NbRh3In2 (P4/mmm) by HSE03 -> stiffness matrix element C33 263.6 GPa, stiffness matrix element C44 96.32 GPa, Voigt-Reuss-Hill Poisson ratio ν_VRH 0.322, isotropic aggregate VP 5.144 km s⁻¹, transverse acoustic velocity vT in polycrystalline form 2.636 km s⁻¹, elastic-constant Debye temperature TD 348.1 K
NbTi2AlB (P4/mmm) by HSE -> stiffness matrix element C33 369.9 GPa, stiffness matrix element C44 78.46 GPa, Voigt-Reuss-Hill Poisson ratio ν_VRH 0.229, isotropic aggregate VP 7.831 km s⁻¹, transverse acoustic velocity vT in polycrystalline form 4.643 km s⁻¹, elastic-constant Debye temperature TD 613.9 K
MoCuAl (P4/nmm) by GGA-PBEsol -> stiffness matrix element C33 268.4 GPa, stiffness matrix element C44 85.43 GPa, isotropically averaged Drude plasma energy 3.544 eV, in-plane Drude plasma frequency 4.072 eV, intraband plasma frequency ωp (E ∥ c) 2.125 eV, orientationally averaged ρλ figure of merit 17.57 10⁻¹⁶ Ω m²
Cd4Co (I4/m) by GGA-PBEsol -> stiffness matrix element C33 138.0 GPa, stiffness matrix element C44 50.67 GPa, Voigt-Reuss-Hill Poisson ratio ν_VRH 0.364, isotropic aggregate VP 3.240 km s⁻¹, transverse acoustic velocity vT in polycrystalline form 1.499 km s⁻¹, elastic-constant Debye temperature TD 191.5 K
ZrPt3Si2 (P6/mmm) by GGA-PBEsol -> stiffness matrix element C33 390.8 GPa, stiffness matrix element C44 43.83 GPa, Voigt-Reuss-Hill Poisson ratio ν_VRH 0.377, isotropic aggregate VP 4.749 km s⁻¹, transverse acoustic velocity vT in polycrystalline form 2.111 km s⁻¹, elastic-constant Debye temperature TD 281.8 K
Ta3Mo2Co (P4/mmm) by HSE -> stiffness matrix element C33 420.5 GPa, stiffness matrix element C44 31.37 GPa, Voigt-Reuss-Hill Poisson ratio ν_VRH 0.378, isotropic aggregate VP 4.817 km s⁻¹, transverse acoustic velocity vT in polycrystalline form 2.132 km s⁻¹, elastic-constant Debye temperature TD 285.7 K
Ti2PdSi2 (P4/mbm) by GGA-PBEsol -> stiffness matrix element C33 229.9 GPa, stiffness matrix element C44 129.4 GPa, Voigt-Reuss-Hill Poisson ratio ν_VRH 0.246, isotropic aggregate VP 7.206 km s⁻¹, transverse acoustic velocity vT in polycrystalline form 4.181 km s⁻¹, elastic-constant Debye temperature TD 566.8 K
La6Pb3O2 (I4/mmm) by GGA-PBEsol -> stiffness matrix element C33 114.5 GPa, stiffness matrix element C44 26.48 GPa, Voigt-Reuss-Hill Poisson ratio ν_VRH 0.293, isotropic aggregate VP 3.583 km s⁻¹, transverse acoustic velocity vT in polycrystalline form 1.938 km s⁻¹, elastic-constant Debye temperature TD 210.6 K
LaIrSiN (P4/nmm) by GGA-PBEsol -> stiffness matrix element C33 353.1 GPa, stiffness matrix element C44 83.11 GPa, Voigt-Reuss-Hill Poisson ratio ν_VRH 0.279, isotropic aggregate VP 5.573 km s⁻¹, transverse acoustic velocity vT in polycrystalline form 3.083 km s⁻¹, elastic-constant Debye temperature TD 403.6 K
Pt3Ag2Cu (P-3m1) by HSE12s -> stiffness matrix element C33 268.0 GPa, stiffness matrix element C44 37.81 GPa, Voigt-Reuss-Hill Poisson ratio ν_VRH 0.343, isotropic aggregate VP 4.086 km s⁻¹, transverse acoustic velocity vT in polycrystalline form 1.998 km s⁻¹, elastic-constant Debye temperature TD 269.4 K
Y2ZnPt3 (R-3m) by HSE -> stiffness matrix element C33 257.6 GPa, stiffness matrix element C44 26.93 GPa, Voigt-Reuss-Hill Poisson ratio ν_VRH 0.328, isotropic aggregate VP 4.203 km s⁻¹, transverse acoustic velocity vT in polycrystalline form 2.126 km s⁻¹, elastic-constant Debye temperature TD 268.6 K
Cs4RbCuO2Te (P4/mmm) by GGA-PBEsol -> stiffness matrix element C33 38.62 GPa, stiffness matrix element C44 4.91 GPa, Voigt-Reuss-Hill Poisson ratio ν_VRH 0.338, isotropic aggregate VP 2.623 km s⁻¹, transverse acoustic velocity vT in polycrystalline form 1.298 km s⁻¹, elastic-constant Debye temperature TD 132.2 K
CuAl2Se4 (I-42m) by r²SCAN -> stiffness matrix element C33 66.80 GPa, stiffness matrix element C44 28.47 GPa, Voigt-Reuss-Hill Poisson ratio ν_VRH 0.295
Sb2AlAs3 (P-3m1) by GGA-PBEsol -> stiffness matrix element C33 102.4 GPa, stiffness matrix element C44 58.77 GPa, isotropically averaged Drude plasma energy 6.532 eV, in-plane Drude plasma frequency 6.324 eV, intraband plasma frequency ωp (E ∥ c) 6.930 eV, orientationally averaged ρλ figure of merit 11.54 10⁻¹⁶ Ω m²
ZnGePAs (R3m) by GGA-PBEsol -> stiffness matrix element C33 132.7 GPa, stiffness matrix element C44 31.95 GPa, Voigt-Reuss-Hill Poisson ratio ν_VRH 0.276, isotropic aggregate VP 5.003 km s⁻¹, transverse acoustic velocity vT in polycrystalline form 2.784 km s⁻¹, elastic-constant Debye temperature TD 333.8 K
ScHf2B6 (P6/mmm) by r²SCAN -> stiffness matrix element C33 457.2 GPa, stiffness matrix element C44 250.0 GPa, Voigt-Reuss-Hill Poisson ratio ν_VRH 0.118, isotropic aggregate VP 8.085 km s⁻¹, transverse acoustic velocity vT in polycrystalline form 5.320 km s⁻¹, elastic-constant Debye temperature TD 807.5 K
YGaGe2 (P4/mmm) by GGA-PBEsol -> stiffness matrix element C33 110.2 GPa, stiffness matrix element C44 45.12 GPa, isotropically averaged Drude plasma energy 7.315 eV, in-plane Drude plasma frequency 7.443 eV, intraband plasma frequency ωp (E ∥ c) 7.051 eV, orientationally averaged ρλ figure of merit 9.651 10⁻¹⁶ Ω m²
Co2AuSi2 (P4/mbm) by GGA-PBEsol -> stiffness matrix element C33 411.1 GPa, stiffness matrix element C44 45.82 GPa, Voigt-Reuss-Hill Poisson ratio ν_VRH 0.352, isotropic aggregate VP 5.527 km s⁻¹, transverse acoustic velocity vT in polycrystalline form 2.643 km s⁻¹, elastic-constant Debye temperature TD 386.7 K
KH4WNS4 (I-4) by rVV10 -> stiffness matrix element C33 30.01 GPa, stiffness matrix element C44 2.18 GPa, Voigt-Reuss-Hill Poisson ratio ν_VRH 0.402
TiTa2W3 (P4/mmm) by GGA-PBEsol -> stiffness matrix element C33 337.7 GPa, stiffness matrix element C44 61.39 GPa, isotropically averaged Drude plasma energy 7.643 eV, in-plane Drude plasma frequency 7.849 eV, intraband plasma frequency ωp (E ∥ c) 7.212 eV, orientationally averaged ρλ figure of merit 5.449 10⁻¹⁶ Ω m²
W4VN5 (P-6m2) by GGA-PBEsol -> stiffness matrix element C33 776.5 GPa, stiffness matrix element C44 148.9 GPa, Voigt-Reuss-Hill Poisson ratio ν_VRH 0.287, isotropic aggregate VP 6.691 km s⁻¹, transverse acoustic velocity vT in polycrystalline form 3.654 km s⁻¹, elastic-constant Debye temperature TD 568.0 K
Ni2CuIn (P4/mmm) by GGA-PBEsol -> stiffness matrix element C33 216.4 GPa, stiffness matrix element C44 106.4 GPa, Voigt-Reuss-Hill Poisson ratio ν_VRH 0.311, isotropic aggregate VP 5.211 km s⁻¹, transverse acoustic velocity vT in polycrystalline form 2.727 km s⁻¹, elastic-constant Debye temperature TD 388.7 K
SrAl2Te4 (I422) by r²SCAN -> stiffness matrix element C33 73.19 GPa, stiffness matrix element C44 19.42 GPa, Voigt-Reuss-Hill Poisson ratio ν_VRH 0.247, isotropic aggregate VP 3.254 km s⁻¹, transverse acoustic velocity vT in polycrystalline form 1.885 km s⁻¹, elastic-constant Debye temperature TD 192.5 K
Y2IrAuC (P4/mmm) by GGA-PBEsol -> stiffness matrix element C33 475.4 GPa, stiffness matrix element C44 40.12 GPa, isotropically averaged Drude plasma energy 4.402 eV, in-plane Drude plasma frequency 4.301 eV, intraband plasma frequency ωp (E ∥ c) 4.597 eV, orientationally averaged ρλ figure of merit 16.98 10⁻¹⁶ Ω m²
TiSiO4 (I-4) by GGA-PBEsol -> stiffness matrix element C33 126.8 GPa, stiffness matrix element C44 32.73 GPa, Voigt-Reuss-Hill Poisson ratio ν_VRH 0.385, isotropic aggregate VP 8.494 km s⁻¹, transverse acoustic velocity vT in polycrystalline form 3.670 km s⁻¹, elastic-constant Debye temperature TD 450.2 K
Ca2CuAuO4 (P4/mmm) by HSE -> stiffness matrix element C33 203.6 GPa, stiffness matrix element C44 19.88 GPa, Voigt-Reuss-Hill Poisson ratio ν_VRH 0.322
HfCuGeSi (P4/nmm) by GGA-PBEsol -> stiffness matrix element C33 202.5 GPa, stiffness matrix element C44 108.3 GPa, Voigt-Reuss-Hill Poisson ratio ν_VRH 0.240, isotropic aggregate VP 5.254 km s⁻¹, transverse acoustic velocity vT in polycrystalline form 3.074 km s⁻¹, elastic-constant Debye temperature TD 408.5 K
Cd4MgSe5 (R-3m) by GGA-PBEsol -> stiffness matrix element C33 109.9 GPa, stiffness matrix element C44 36.26 GPa, Voigt-Reuss-Hill Poisson ratio ν_VRH 0.294, isotropic aggregate VP 4.170 km s⁻¹, transverse acoustic velocity vT in polycrystalline form 2.253 km s⁻¹, elastic-constant Debye temperature TD 267.6 K
Ga4PAs3 (I-42m) by r²SCAN -> stiffness matrix element C33 122.5 GPa, stiffness matrix element C44 63.38 GPa, Voigt-Reuss-Hill Poisson ratio ν_VRH 0.231, Vickers hardness HV from an empirical formula 7.556 GPa, isotropic aggregate VP 5.335 km s⁻¹, transverse acoustic velocity vT in polycrystalline form 3.156 km s⁻¹
Pb4C3Ge (I-42m) by GGA-PBEsol -> stiffness matrix element C33 106.0 GPa, stiffness matrix element C44 53.09 GPa, Voigt-Reuss-Hill Poisson ratio ν_VRH 0.271, isotropic aggregate VP 3.719 km s⁻¹, transverse acoustic velocity vT in polycrystalline form 2.085 km s⁻¹, elastic-constant Debye temperature TD 249.7 K
ZnLaRu2Ge2 (P4mm) by GGA-PBEsol -> stiffness matrix element C33 126.5 GPa, stiffness matrix element C44 1.39 GPa, isotropically averaged Drude plasma energy 2.804 eV, in-plane Drude plasma frequency 2.873 eV, intraband plasma frequency ωp (E ∥ c) 2.663 eV, orientationally averaged ρλ figure of merit 24.07 10⁻¹⁶ Ω m²
Sc2Co3Ga (R-3m) by GGA-PBEsol -> stiffness matrix element C33 254.9 GPa, stiffness matrix element C44 51.17 GPa, Voigt-Reuss-Hill Poisson ratio ν_VRH 0.319, isotropic aggregate VP 5.962 km s⁻¹, transverse acoustic velocity vT in polycrystalline form 3.074 km s⁻¹, elastic-constant Debye temperature TD 429.1 K